Crystal & Space group & Case & Functional & Remark & Result \\
\hline
Bi2 Li1 O6 Ru1 & P2$_{1}$/c, monoclinic & - & HSE06 & not the ground state & theoretical largest spacing between adjacent energy levels near the Fermi level 1.106 eV; theoretical ε(lowest unoccupied) − ε(highest occupied) 1.106 eV; largest atomic spin magnetic moment 2.066 μB \\
Mo3 Ta2(001) surface & P4/mmm, tetragonal & d$_{slab}$ = 8.0 Å & MACE-MPA-0 (machine-learned potential) & - & E$_{surf}$ 3.68 J/m² \\